First-principles data

Calculations on ordered Cs2.5K0.5P (#187) with r2SCAN meta-GGA yield an enthalpy of formation of -0.29 eV atom⁻¹. Calculations on AgCu3Pd2 (#70) with r2SCAN meta-GGA yield an enthalpy of formation of -0.05 eV atom⁻¹. Calculations on CaIrSe6Sr2 (#14) with DFT-LDA (remark: doubtful: it includes the strain energy of another functional's geometry) yield an enthalpy of formation of -1.12 eV atom⁻¹. Calculations on Hf3Pb3Pd2 (#189) with r2SCAN+SOC yield an enthalpy of formation of -0.29 eV atom⁻¹. Calculations on HfMnSe4 (C2/m) with DFT (PBEsol) (remark: doubtful: it includes the strain energy of another functional's geometry) yield an enthalpy of formation of -0.87 eV atom⁻¹. Calculations on Lu4Sb3Se (#25) with r2SCAN meta-GGA yield an enthalpy of formation of -1.33 eV atom⁻¹. With DFT (PBEsol), we obtain for Cu4SSeSi2Te4 (#8) an enthalpy of formation of -0.11 eV atom⁻¹. Calculations on HfTi2S6 (P-31m) with DFT-LDA yield an enthalpy of formation of -1.66 eV atom⁻¹. With DFT (PBEsol), we obtain for AlNaNi2Se4 (#121) an enthalpy of formation of -0.48 eV atom⁻¹. Calculations on Si3Sn4 (#160) with SevenNet-0 (machine-learned potential) yield an enthalpy of formation of 0.15 eV atom⁻¹. With HSE06 hybrid DFT, we obtain for CdPb2SnTe4 (#67) (remark: doubtful: it includes the strain energy of another functional's geometry) an enthalpy of formation of -0.39 eV atom⁻¹. Calculations on In4TeS3 (P21) with PBEsol+D3(BJ) (remark: doubtful: it includes the strain energy of another functional's geometry) yield an enthalpy of formation of -0.45 eV atom⁻¹.